Simulation summary

## interstitial N at the metastable form of the coincidence interface of Al-terminated θ-CuAl2(001) with N-terminated WC-type TaN(0001), one impurity atom per 1.08 nm², near-coincidence match of 3:15 surface cells, in-plane rotation 15°, misfit accommodated by straining TaN 0.1% and -3.7%
r²SCAN results
remark: not checked against measurements; an idealized interface, with no sites tried inside the TaN; the clean interface may be only metastable; a lower structure may exist; the fracture surfaces are metastable; the conductor would break within itself first
free-surface segregation energy (interstitial, bulk CuAl₂ reference, solute on the CuAl₂ fracture face, negative = binding): -0.26 eV